Relaxed structures from a DFT study of these cases:
- a 2-atom Al cluster on β-Si3N4(10-10) with 4.5 NH2 and 4.5 NH per nm²
- a single Al adatom on β-Si3N4(10-10) with 4.5 NH2 and 4.5 NH per nm²
- a 3-atom Al cluster on β-Si3N4(10-10) with 4.5 NH2 and 4.5 NH per nm²
- a 4-atom Al cluster on β-Si3N4(10-10) with 4.5 NH2 and 4.5 NH per nm²
- a 5-atom Al cluster on β-Si3N4(10-10) with 4.5 NH2 and 4.5 NH per nm²
- a 6-atom Al cluster on β-Si3N4(10-10) with 4.5 NH2 and 4.5 NH per nm²

They can include metastable forms and reference structures, such as a clean host or a free molecule. Learned potentials proposed many of the starting structures, and made any amorphous part.

A slab (Al5H30N54Si36, net moment 1 μB), relaxed in r2SCAN+rVV10 with the first 48 atoms held:
125
Lattice="11.5584 0 0 -1.5723 11.451 0 0 0 27.6" pbc="T T F"
H 10.956 0.417 2
H 8.768 2.326 2
H 6.58 4.234 2
H 4.391 6.142 2
H 2.203 8.051 2
H 0.014 9.96 2
H 4.838 0.961 3.159
H 2.649 2.87 3.159
H 0.461 4.778 3.159
H 9.831 6.686 3.159
H 7.642 8.595 3.159
H 5.454 10.504 3.159
Si 10.872 0.317 3.477
Si 8.683 2.225 3.477
Si 6.495 4.134 3.477
Si 4.306 6.042 3.477
Si 2.118 7.951 3.477
Si -0.071 9.859 3.477
N 5.232 0.477 3.956
N 9.247 0.663 3.975
N 3.044 2.386 3.956
N 7.058 2.571 3.975
N 0.855 4.294 3.956
N 4.87 4.48 3.975
N 10.225 6.203 3.956
N 2.681 6.388 3.975
N 8.037 8.111 3.956
N 0.493 8.297 3.975
N 5.848 10.02 3.956
N 9.863 10.205 3.975
N 0.355 1.511 4.179
N 9.725 3.42 4.179
N 7.536 5.328 4.179
N 5.348 7.237 4.179
N 3.159 9.145 4.179
N 0.971 11.054 4.179
Si 1.998 1.186 4.629
Si -0.19 3.095 4.629
Si 9.18 5.004 4.629
Si 6.991 6.912 4.629
Si 4.803 8.82 4.629
Si 2.614 10.729 4.629
Si 6.138 1.516 4.997
Si 3.95 3.425 4.997
Si 1.761 5.333 4.997
Si -0.427 7.242 4.997
Si 8.943 9.15 4.997
Si 6.754 11.059 4.997
N 7.263 0.607 5.945
N 2.877 4.418 5.949
N 0.685 6.325 5.947
N 10.057 8.227 5.943
N 7.87 10.138 5.946
N 5.067 2.51 5.951
N 2.123 1.277 6.358
N -0.065 3.188 6.36
N 9.304 5.105 6.359
N 7.105 7.005 6.357
N 4.905 8.897 6.352
N 2.716 10.807 6.354
Si 3.246 0.36 7.316
Si 1.076 2.284 7.308
Si 10.451 4.213 7.302
Si 8.244 6.111 7.309
Si 6.042 8.002 7.315
Si 3.848 9.895 7.306
Si 7.376 0.724 7.67
Si 5.186 2.647 7.678
Si 3.011 4.572 7.675
Si 0.833 6.486 7.671
Si 10.199 8.377 7.664
Si 7.996 10.265 7.67
N 9.034 0.41 8.143
N 6.84 2.318 8.146
N 2.465 6.153 8.137
N 0.277 8.065 8.139
N 9.642 9.954 8.124
N 4.65 4.232 8.154
N 4.15 1.439 8.3
N 1.971 3.357 8.3
N -0.203 5.269 8.289
N 9.16 7.173 8.277
N 6.952 9.075 8.285
N 4.757 10.982 8.256
N 0.177 1.248 8.387
N 9.545 3.172 8.38
N 7.356 5.075 8.397
N 5.16 6.974 8.395
N 2.969 8.883 8.402
N 0.778 10.797 8.405
Si 10.097 1.592 8.774
Si 7.903 3.496 8.79
Si -0.861 11.106 8.844
Si 5.71 5.403 8.864
Si 3.529 7.306 8.883
Si 1.342 9.216 8.879
H 4.35 1.115 9.239
H 2.239 2.98 9.199
H -0.002 4.946 9.224
H 9.07 7.082 9.278
H 6.763 9.081 9.283
H 4.752 10.83 9.265
N -1.119 10.916 10.535
N 9.948 1.507 10.566
N 7.823 3.261 10.575
N 5.699 5.114 10.572
N 3.482 6.992 10.572
N 1.293 8.943 10.574
H 10.496 0.68 10.854
H 6.892 3.623 10.854
H 9.893 10.147 10.904
H 10.467 2.283 10.981
H 8.471 3.906 11.032
H 4.763 5.201 10.957
H 2.566 7.171 10.97
H 0.401 9.021 11.038
H 6.276 5.768 11.093
H 4.154 7.537 11.107
H 2.002 9.419 11.123
H -0.468 11.257 11.227
Al 8.147 1.485 11.449
Al 5.325 10.523 11.682
Al 7.613 10.412 12.937
Al 6.355 1.007 13.266
Al 8.75 1.251 14.117

A slab (Al5H30N54Si36, net moment 1 μB), relaxed in r2SCAN+rVV10 with the first 48 atoms held:
125
Lattice="11.5584 0 0 -1.5723 11.451 0 0 0 27.6" pbc="T T F"
H 10.956 0.417 2
H 8.768 2.326 2
H 6.58 4.234 2
H 4.391 6.142 2
H 2.203 8.051 2
H 0.014 9.96 2
H 4.838 0.961 3.159
H 2.649 2.87 3.159
H 0.461 4.778 3.159
H 9.831 6.686 3.159
H 7.642 8.595 3.159
H 5.454 10.504 3.159
Si 10.872 0.317 3.477
Si 8.683 2.225 3.477
Si 6.495 4.134 3.477
Si 4.306 6.042 3.477
Si 2.118 7.951 3.477
Si -0.071 9.859 3.477
N 5.232 0.477 3.956
N 9.247 0.663 3.975
N 3.044 2.386 3.956
N 7.058 2.571 3.975
N 0.855 4.294 3.956
N 4.87 4.48 3.975
N 10.225 6.203 3.956
N 2.681 6.388 3.975
N 8.037 8.111 3.956
N 0.493 8.297 3.975
N 5.848 10.02 3.956
N 9.863 10.205 3.975
N 0.355 1.511 4.179
N 9.725 3.42 4.179
N 7.536 5.328 4.179
N 5.348 7.237 4.179
N 3.159 9.145 4.179
N 0.971 11.054 4.179
Si 1.998 1.186 4.629
Si -0.19 3.095 4.629
Si 9.18 5.004 4.629
Si 6.991 6.912 4.629
Si 4.803 8.82 4.629
Si 2.614 10.729 4.629
Si 6.138 1.516 4.997
Si 3.95 3.425 4.997
Si 1.761 5.333 4.997
Si -0.427 7.242 4.997
Si 8.943 9.15 4.997
Si 6.754 11.059 4.997
N 7.253 0.595 5.948
N 0.688 6.321 5.941
N 10.056 8.232 5.944
N 7.873 10.139 5.945
N 5.069 2.51 5.955
N 2.884 4.418 5.951
N 2.094 1.262 6.359
N -0.077 3.181 6.354
N 9.312 5.109 6.352
N 7.115 7.031 6.354
N 4.909 8.93 6.356
N 2.71 10.817 6.359
Si 3.24 0.373 7.317
Si 1.054 2.281 7.309
Si 10.434 4.192 7.304
Si 8.248 6.111 7.294
Si 6.049 8.028 7.302
Si 3.849 9.92 7.317
Si 7.378 0.737 7.674
Si 5.194 2.642 7.689
Si 3.006 4.549 7.681
Si 0.823 6.458 7.662
Si 10.198 8.374 7.665
Si 8.006 10.29 7.665
N 9.025 0.417 8.125
N 2.462 6.132 8.141
N 0.283 8.044 8.108
N 9.656 9.965 8.133
N 6.838 2.318 8.162
N 4.653 4.233 8.18
N 4.153 1.437 8.287
N 1.96 3.349 8.278
N 7.332 5.061 8.322
N -0.219 5.258 8.296
N 9.159 7.169 8.281
N 6.97 9.083 8.278
N 4.769 10.982 8.293
N 0.155 1.266 8.408
N 9.537 3.164 8.375
N 5.136 6.999 8.368
N 2.956 8.9 8.407
N 0.778 10.802 8.42
Si 10.069 1.584 8.848
Si 7.907 3.499 8.83
Si 5.717 5.436 8.786
Si -0.856 11.149 8.823
Si 3.493 7.319 8.852
Si 1.308 9.212 8.857
H 0.034 4.882 9.2
H 9.296 6.881 9.239
H 4.007 1.391 9.293
H 2.007 3.136 9.276
H 6.773 9.083 9.267
H 4.467 11.077 9.254
N 9.958 1.274 10.543
N 7.825 3.451 10.542
N 3.374 7.093 10.548
N 0.983 9.019 10.54
N 5.785 5.43 10.601
N -0.999 10.966 10.603
H 6.718 5.049 10.833
H -0.646 10.019 10.817
H 9.565 11.066 10.832
H 9.026 1.195 10.928
H 2.793 6.361 10.934
H 5.728 6.403 10.893
H 1.008 8.07 10.884
H 7.128 2.91 11.052
H 8.666 3.549 11.089
H 10.526 1.848 11.162
H 3.493 7.853 11.202
H 1.481 9.625 11.195
Al 2.941 2.674 11.741
Al 1.501 0.678 11.919
Al 4.637 4.466 11.922
Al 3.822 0.343 12.813
Al 5.335 2.278 12.935

A slab (Al5H30N54Si36, net moment 1 μB), relaxed in r2SCAN+rVV10 with the first 48 atoms held:
125
Lattice="11.5584 0 0 -1.5723 11.451 0 0 0 27.6" pbc="T T F"
H 10.956 0.417 2
H 8.768 2.326 2
H 6.58 4.234 2
H 4.391 6.142 2
H 2.203 8.051 2
H 0.014 9.96 2
H 4.838 0.961 3.159
H 2.649 2.87 3.159
H 0.461 4.778 3.159
H 9.831 6.686 3.159
H 7.642 8.595 3.159
H 5.454 10.504 3.159
Si 10.872 0.317 3.477
Si 8.683 2.225 3.477
Si 6.495 4.134 3.477
Si 4.306 6.042 3.477
Si 2.118 7.951 3.477
Si -0.071 9.859 3.477
N 5.232 0.477 3.956
N 9.247 0.663 3.975
N 3.044 2.386 3.956
N 7.058 2.571 3.975
N 0.855 4.294 3.956
N 4.87 4.48 3.975
N 10.225 6.203 3.956
N 2.681 6.388 3.975
N 8.037 8.111 3.956
N 0.493 8.297 3.975
N 5.848 10.02 3.956
N 9.863 10.205 3.975
N 0.355 1.511 4.179
N 9.725 3.42 4.179
N 7.536 5.328 4.179
N 5.348 7.237 4.179
N 3.159 9.145 4.179
N 0.971 11.054 4.179
Si 1.998 1.186 4.629
Si -0.19 3.095 4.629
Si 9.18 5.004 4.629
Si 6.991 6.912 4.629
Si 4.803 8.82 4.629
Si 2.614 10.729 4.629
Si 6.138 1.516 4.997
Si 3.95 3.425 4.997
Si 1.761 5.333 4.997
Si -0.427 7.242 4.997
Si 8.943 9.15 4.997
Si 6.754 11.059 4.997
N 7.251 0.593 5.942
N 5.067 2.507 5.944
N 2.884 4.421 5.948
N 10.059 8.236 5.948
N 7.868 10.143 5.945
N 0.69 6.328 5.951
N 2.1 1.264 6.352
N -0.084 3.175 6.356
N 9.305 5.093 6.359
N 7.119 7.005 6.36
N 4.931 8.925 6.359
N 2.728 10.82 6.354
Si 3.236 0.366 7.309
Si 1.047 2.263 7.311
Si 10.428 4.176 7.318
Si 8.258 6.1 7.309
Si 6.077 8.032 7.301
Si 3.868 9.928 7.305
Si 7.394 0.743 7.662
Si 5.191 2.63 7.667
Si 2.996 4.535 7.675
Si 0.809 6.461 7.678
Si 10.191 8.387 7.676
Si 8.014 10.302 7.67
N 9.03 0.43 8.132
N 6.837 2.319 8.123
N 4.656 4.224 8.145
N 2.463 6.133 8.146
N 9.646 9.968 8.139
N 0.272 8.047 8.153
N 4.152 1.435 8.273
N 1.96 3.337 8.271
N -0.227 5.255 8.3
N 9.152 7.172 8.305
N 6.982 9.083 8.293
N 4.785 10.987 8.275
N 0.16 1.246 8.397
N 9.529 3.163 8.408
N 7.356 5.064 8.386
N 5.167 6.987 8.37
N 2.976 8.892 8.387
N 0.781 10.79 8.388
Si 7.89 3.471 8.845
Si 5.718 5.41 8.769
Si 3.526 7.315 8.779
Si 10.093 1.579 8.874
Si 1.331 9.22 8.856
Si -0.848 11.124 8.881
H -0.016 4.924 9.237
H 9.458 6.766 9.179
H 7.241 8.717 9.197
H 3.986 1.415 9.278
H 1.985 3.16 9.276
H 4.695 10.894 9.276
N 7.619 3.287 10.539
N 10.031 1.295 10.568
N 5.565 5.336 10.564
N 3.458 7.111 10.57
N 1.325 8.936 10.567
N -0.888 10.825 10.573
H 2.527 7.488 10.845
H 7.063 2.522 10.898
H 6.106 4.504 10.856
H 9.128 1.348 11.014
H 6.093 6.113 10.967
H 4.116 7.764 11
H 0.388 9.002 10.953
H 9.756 11.015 10.969
H 10.713 1.807 11.122
H 1.884 9.612 11.082
H -0.215 11.382 11.093
H 8.283 3.609 11.227
Al 3.763 5.343 11.453
Al 3.55 2.446 11.834
Al 1.521 3.974 11.903
Al 4.744 3.903 13.691
Al 2.684 5.337 13.833

A slab (Al5H30N54Si36, net moment 1 μB), relaxed in r2SCAN+rVV10 with the first 48 atoms held:
125
Lattice="11.5584 0 0 -1.5723 11.451 0 0 0 27.6" pbc="T T F"
H 10.956 0.417 2
H 8.768 2.326 2
H 6.58 4.234 2
H 4.391 6.142 2
H 2.203 8.051 2
H 0.014 9.96 2
H 4.838 0.961 3.159
H 2.649 2.87 3.159
H 0.461 4.778 3.159
H 9.831 6.686 3.159
H 7.642 8.595 3.159
H 5.454 10.504 3.159
Si 10.872 0.317 3.477
Si 8.683 2.225 3.477
Si 6.495 4.134 3.477
Si 4.306 6.042 3.477
Si 2.118 7.951 3.477
Si -0.071 9.859 3.477
N 5.232 0.477 3.956
N 9.247 0.663 3.975
N 3.044 2.386 3.956
N 7.058 2.571 3.975
N 0.855 4.294 3.956
N 4.87 4.48 3.975
N 10.225 6.203 3.956
N 2.681 6.388 3.975
N 8.037 8.111 3.956
N 0.493 8.297 3.975
N 5.848 10.02 3.956
N 9.863 10.205 3.975
N 0.355 1.511 4.179
N 9.725 3.42 4.179
N 7.536 5.328 4.179
N 5.348 7.237 4.179
N 3.159 9.145 4.179
N 0.971 11.054 4.179
Si 1.998 1.186 4.629
Si -0.19 3.095 4.629
Si 9.18 5.004 4.629
Si 6.991 6.912 4.629
Si 4.803 8.82 4.629
Si 2.614 10.729 4.629
Si 6.138 1.516 4.997
Si 3.95 3.425 4.997
Si 1.761 5.333 4.997
Si -0.427 7.242 4.997
Si 8.943 9.15 4.997
Si 6.754 11.059 4.997
N 2.874 4.409 5.938
N 0.687 6.329 5.949
N 7.87 10.142 5.941
N 7.258 0.602 5.95
N 5.072 2.503 5.951
N 10.064 8.239 5.952
N 2.109 1.277 6.35
N -0.086 3.188 6.35
N 9.287 5.094 6.359
N 7.102 7.004 6.361
N 4.92 8.918 6.362
N 2.725 10.824 6.359
Si 3.255 0.389 7.308
Si 1.07 2.303 7.288
Si 10.433 4.203 7.306
Si 8.229 6.096 7.317
Si 6.035 7.994 7.322
Si 3.858 9.913 7.317
Si 7.376 0.75 7.675
Si 5.2 2.655 7.68
Si 3.009 4.555 7.662
Si 0.829 6.465 7.677
Si 10.201 8.359 7.678
Si 7.993 10.268 7.657
N 9.029 0.407 8.129
N 4.651 4.237 8.12
N 2.471 6.138 8.115
N 9.638 9.948 8.14
N 6.848 2.332 8.175
N 0.284 8.05 8.179
N 0.154 1.256 8.345
N 4.164 1.444 8.291
N 1.967 3.354 8.267
N -0.226 5.27 8.288
N 9.15 7.164 8.301
N 6.967 9.066 8.284
N 4.777 10.988 8.28
N 9.54 3.17 8.392
N 7.34 5.082 8.408
N 5.151 6.984 8.425
N 2.97 8.895 8.408
N 0.772 10.814 8.39
Si 10.084 1.596 8.769
Si -0.863 11.142 8.771
Si 7.903 3.513 8.882
Si 5.692 5.39 8.874
Si 3.497 7.303 8.872
Si 1.334 9.241 8.877
H 9.41 6.78 9.2
H 7.123 8.758 9.232
H 3.886 1.516 9.266
H 1.868 3.268 9.281
H -0.097 4.996 9.262
H 4.582 10.979 9.27
N 5.568 5.035 10.544
N 3.182 7.091 10.541
N 10.026 1.37 10.564
N 7.963 3.286 10.598
N 1.117 9.257 10.598
N -1.058 11.048 10.569
H 9.542 0.496 10.769
H 9.709 10.44 10.782
H 9.349 2.082 10.905
H 4.678 4.702 10.896
H 2.852 6.184 10.855
H -0.251 10.486 10.906
H 7.053 3.34 11.041
H 1.269 8.351 11.026
H 8.569 3.954 11.073
H 1.745 9.907 11.067
H 6.024 5.615 11.233
H 3.757 7.523 11.248
Al 0.235 1.335 11.499
Al 2.621 2.539 11.882
Al 0.642 4.122 11.85
Al 1.476 1.188 13.837
Al 11.041 2.728 13.774

A slab (Al5H30N54Si36, net moment 1 μB), relaxed in PBEsol with the first 48 atoms held:
125
Lattice="11.5584 0 0 -1.5723 11.451 0 0 0 27.6" pbc="T T F"
H 10.956 0.417 2
H 8.768 2.326 2
H 6.58 4.234 2
H 4.391 6.142 2
H 2.203 8.051 2
H 0.014 9.96 2
H 4.838 0.961 3.159
H 2.649 2.87 3.159
H 0.461 4.778 3.159
H 9.831 6.686 3.159
H 7.642 8.595 3.159
H 5.454 10.504 3.159
Si 10.872 0.317 3.477
Si 8.683 2.225 3.477
Si 6.495 4.134 3.477
Si 4.306 6.042 3.477
Si 2.118 7.951 3.477
Si -0.071 9.859 3.477
N 5.232 0.477 3.956
N 9.247 0.663 3.975
N 3.044 2.386 3.956
N 7.058 2.571 3.975
N 0.855 4.294 3.956
N 4.87 4.48 3.975
N 10.225 6.203 3.956
N 2.681 6.388 3.975
N 8.037 8.111 3.956
N 0.493 8.297 3.975
N 5.848 10.02 3.956
N 9.863 10.205 3.975
N 0.355 1.511 4.179
N 9.725 3.42 4.179
N 7.536 5.328 4.179
N 5.348 7.237 4.179
N 3.159 9.145 4.179
N 0.971 11.054 4.179
Si 1.998 1.186 4.629
Si -0.19 3.095 4.629
Si 9.18 5.004 4.629
Si 6.991 6.912 4.629
Si 4.803 8.82 4.629
Si 2.614 10.729 4.629
Si 6.138 1.516 4.997
Si 3.95 3.425 4.997
Si 1.761 5.333 4.997
Si -0.427 7.242 4.997
Si 8.943 9.15 4.997
Si 6.754 11.059 4.997
N 0.689 6.325 5.949
N 7.256 0.597 5.954
N 5.071 2.513 5.964
N 2.885 4.417 5.957
N 10.062 8.24 5.952
N 7.873 10.142 5.951
N 2.099 1.266 6.362
N -0.072 3.185 6.359
N 9.319 5.111 6.358
N 7.12 7.032 6.362
N 4.917 8.93 6.363
N 2.717 10.819 6.363
Si 3.252 0.383 7.324
Si 1.065 2.291 7.319
Si 10.445 4.201 7.317
Si 8.259 6.12 7.307
Si 6.058 8.033 7.319
Si 3.859 9.925 7.33
Si 7.384 0.741 7.684
Si 5.199 2.65 7.701
Si 3.014 4.555 7.692
Si 0.831 6.47 7.675
Si 10.204 8.381 7.681
Si 8.014 10.298 7.675
N 9.035 0.429 8.141
N 2.473 6.141 8.14
N 0.291 8.054 8.144
N 9.663 9.976 8.145
N 6.845 2.323 8.177
N 4.662 4.242 8.202
N 4.157 1.446 8.31
N 1.961 3.361 8.304
N 7.345 5.066 8.343
N -0.219 5.271 8.327
N 9.169 7.17 8.32
N 6.988 9.085 8.293
N 4.776 10.987 8.311
N 0.167 1.281 8.429
N 9.551 3.175 8.407
N 5.153 7.016 8.417
N 2.972 8.909 8.439
N 0.79 10.816 8.433
Si 7.914 3.503 8.848
Si 5.728 5.445 8.827
Si -0.845 11.159 8.84
Si 10.08 1.59 8.877
Si 3.495 7.32 8.886
Si 1.323 9.23 8.895
H 0.11 4.838 9.192
H 9.529 6.712 9.159
H 3.977 1.418 9.325
H 2.034 3.122 9.308
H 6.92 8.966 9.301
H 4.464 11.084 9.278
N 9.988 1.274 10.58
N 7.797 3.454 10.578
N 5.833 5.408 10.635
N 3.243 7.076 10.563
N 1.014 9.101 10.597
N -0.965 10.977 10.623
H 6.718 4.834 10.814
H -0.551 10.029 10.837
H 2.868 6.192 10.929
H 6.02 6.374 10.928
H 9.59 11.078 10.868
H 9.054 1.197 10.987
H 1.222 8.171 10.967
H 7.125 2.843 11.069
H 8.654 3.543 11.12
H 10.586 1.845 11.193
H 1.509 9.794 11.188
H 3.589 7.684 11.303
Al 2.987 2.768 11.728
Al 1.56 0.764 11.836
Al 4.617 4.629 12.018
Al 3.795 0.444 12.915
Al 5.326 2.386 12.996

A slab (Al5H30N54Si36, net moment 1 μB), relaxed in rev-vdW-DF2 with the first 48 atoms held:
125
Lattice="11.5584 0 0 -1.5723 11.451 0 0 0 27.6" pbc="T T F"
H 10.956 0.417 2
H 8.768 2.326 2
H 6.58 4.234 2
H 4.391 6.142 2
H 2.203 8.051 2
H 0.014 9.96 2
H 4.838 0.961 3.159
H 2.649 2.87 3.159
H 0.461 4.778 3.159
H 9.831 6.686 3.159
H 7.642 8.595 3.159
H 5.454 10.504 3.159
Si 10.872 0.317 3.477
Si 8.683 2.225 3.477
Si 6.495 4.134 3.477
Si 4.306 6.042 3.477
Si 2.118 7.951 3.477
Si -0.071 9.859 3.477
N 5.232 0.477 3.956
N 9.247 0.663 3.975
N 3.044 2.386 3.956
N 7.058 2.571 3.975
N 0.855 4.294 3.956
N 4.87 4.48 3.975
N 10.225 6.203 3.956
N 2.681 6.388 3.975
N 8.037 8.111 3.956
N 0.493 8.297 3.975
N 5.848 10.02 3.956
N 9.863 10.205 3.975
N 0.355 1.511 4.179
N 9.725 3.42 4.179
N 7.536 5.328 4.179
N 5.348 7.237 4.179
N 3.159 9.145 4.179
N 0.971 11.054 4.179
Si 1.998 1.186 4.629
Si -0.19 3.095 4.629
Si 9.18 5.004 4.629
Si 6.991 6.912 4.629
Si 4.803 8.82 4.629
Si 2.614 10.729 4.629
Si 6.138 1.516 4.997
Si 3.95 3.425 4.997
Si 1.761 5.333 4.997
Si -0.427 7.242 4.997
Si 8.943 9.15 4.997
Si 6.754 11.059 4.997
N 7.255 0.598 5.959
N 5.072 2.514 5.967
N 2.886 4.42 5.962
N 0.689 6.323 5.952
N 10.058 8.234 5.954
N 7.874 10.14 5.955
N 2.093 1.26 6.37
N -0.077 3.18 6.363
N 9.313 5.11 6.361
N 7.115 7.032 6.364
N 4.909 8.93 6.366
N 2.709 10.815 6.369
Si 3.248 0.381 7.338
Si 1.061 2.289 7.331
Si 10.443 4.202 7.325
Si 8.256 6.121 7.313
Si 6.056 8.036 7.323
Si 3.857 9.928 7.337
Si 7.389 0.751 7.692
Si 5.206 2.656 7.709
Si 3.018 4.562 7.7
Si 0.835 6.473 7.68
Si 10.21 8.389 7.682
Si 8.018 10.303 7.683
N 9.041 0.436 8.142
N 0.3 8.064 8.125
N 9.672 9.985 8.149
N 6.853 2.335 8.188
N 4.667 4.249 8.212
N 2.477 6.15 8.161
N 4.163 1.448 8.315
N 1.969 3.361 8.307
N -0.209 5.271 8.322
N 9.168 7.182 8.308
N 6.98 9.095 8.305
N 4.779 10.993 8.32
N 9.557 3.185 8.427
N 7.35 5.081 8.372
N 5.154 7.023 8.424
N 0.172 1.288 8.463
N 2.976 8.922 8.464
N 0.797 10.823 8.474
Si 5.73 5.453 8.843
Si 10.08 1.597 8.896
Si 7.92 3.515 8.879
Si 3.504 7.332 8.902
Si 1.32 9.226 8.907
Si -0.844 11.162 8.876
H 0.026 4.904 9.245
H 4.018 1.395 9.332
H 2.012 3.148 9.315
H 9.285 6.905 9.281
H 6.788 9.083 9.305
H 4.49 11.07 9.297
N 9.946 1.262 10.596
N 7.828 3.46 10.602
N 3.361 7.084 10.601
N 0.975 9.014 10.595
N 5.798 5.437 10.668
N -1.007 10.961 10.661
H 6.734 5.031 10.895
H 1.006 8.05 10.924
H -0.65 10.002 10.87
H 9.545 11.067 10.881
H 9 1.175 10.967
H 2.79 6.328 10.98
H 5.761 6.42 10.964
H 7.134 2.891 11.108
H 10.507 1.835 11.236
H 8.679 3.558 11.15
H 3.496 7.832 11.28
H 1.489 9.614 11.259
Al 2.971 2.65 11.746
Al 1.484 0.682 12.017
Al 4.63 4.489 12.03
Al 3.848 0.294 12.859
Al 5.379 2.246 12.975

A slab (Al5H30N54Si36, net moment 1 μB), relaxed in PBEsol with the first 48 atoms held:
125
Lattice="11.5584 0 0 -1.5723 11.451 0 0 0 27.6" pbc="T T F"
H 10.956 0.417 2
H 8.768 2.326 2
H 6.58 4.234 2
H 4.391 6.142 2
H 2.203 8.051 2
H 0.014 9.96 2
H 4.838 0.961 3.159
H 2.649 2.87 3.159
H 0.461 4.778 3.159
H 9.831 6.686 3.159
H 7.642 8.595 3.159
H 5.454 10.504 3.159
Si 10.872 0.317 3.477
Si 8.683 2.225 3.477
Si 6.495 4.134 3.477
Si 4.306 6.042 3.477
Si 2.118 7.951 3.477
Si -0.071 9.859 3.477
N 5.232 0.477 3.956
N 9.247 0.663 3.975
N 3.044 2.386 3.956
N 7.058 2.571 3.975
N 0.855 4.294 3.956
N 4.87 4.48 3.975
N 10.225 6.203 3.956
N 2.681 6.388 3.975
N 8.037 8.111 3.956
N 0.493 8.297 3.975
N 5.848 10.02 3.956
N 9.863 10.205 3.975
N 0.355 1.511 4.179
N 9.725 3.42 4.179
N 7.536 5.328 4.179
N 5.348 7.237 4.179
N 3.159 9.145 4.179
N 0.971 11.054 4.179
Si 1.998 1.186 4.629
Si -0.19 3.095 4.629
Si 9.18 5.004 4.629
Si 6.991 6.912 4.629
Si 4.803 8.82 4.629
Si 2.614 10.729 4.629
Si 6.138 1.516 4.997
Si 3.95 3.425 4.997
Si 1.761 5.333 4.997
Si -0.427 7.242 4.997
Si 8.943 9.15 4.997
Si 6.754 11.059 4.997
N 7.252 0.596 5.949
N 5.068 2.508 5.95
N 2.885 4.423 5.955
N 0.692 6.33 5.958
N 10.062 8.24 5.955
N 7.871 10.149 5.952
N 2.106 1.268 6.356
N -0.081 3.177 6.362
N 9.31 5.095 6.366
N 7.124 7.005 6.367
N 4.937 8.924 6.364
N 2.738 10.826 6.36
Si 3.247 0.375 7.32
Si 1.056 2.269 7.322
Si 10.435 4.182 7.332
Si 8.266 6.106 7.322
Si 6.086 8.04 7.315
Si 3.878 9.935 7.316
Si 7.403 0.75 7.673
Si 5.198 2.638 7.678
Si 3.003 4.541 7.688
Si 0.815 6.467 7.69
Si 10.198 8.394 7.687
Si 8.019 10.308 7.684
N 6.847 2.329 8.133
N 9.039 0.438 8.154
N 4.665 4.234 8.158
N 2.469 6.14 8.162
N 0.28 8.054 8.17
N 9.653 9.974 8.158
N 4.16 1.441 8.296
N 1.961 3.346 8.296
N -0.229 5.266 8.33
N 9.157 7.178 8.337
N 6.996 9.081 8.327
N 4.803 10.985 8.295
N 0.172 1.254 8.419
N 9.54 3.174 8.44
N 7.369 5.074 8.417
N 5.178 6.998 8.399
N 2.989 8.902 8.412
N 0.792 10.799 8.409
Si 5.726 5.417 8.8
Si 3.534 7.321 8.81
Si 10.104 1.587 8.905
Si 7.896 3.477 8.875
Si 1.342 9.228 8.88
Si -0.839 11.13 8.906
H 9.568 6.692 9.138
H 7.396 8.606 9.139
H 3.993 1.426 9.314
H 1.996 3.162 9.316
H 0.032 4.894 9.252
H 4.826 10.79 9.293
N 10.058 1.305 10.609
N 7.601 3.279 10.572
N 5.559 5.331 10.597
N 3.437 7.115 10.603
N 1.332 8.946 10.601
N -0.876 10.837 10.608
H 7.014 2.517 10.919
H 6.108 4.48 10.88
H 2.494 7.533 10.858
H 6.086 6.111 11.017
H 4.112 7.754 11.049
H 0.377 9.062 10.97
H 9.753 11.069 10.985
H 9.144 1.396 11.053
H 10.75 1.851 11.139
H 1.899 9.641 11.102
H -0.201 11.431 11.109
H 8.254 3.611 11.281
Al 3.73 5.324 11.451
Al 3.542 2.443 11.764
Al 1.476 3.927 11.881
Al 4.709 3.879 13.66
Al 2.616 5.284 13.835
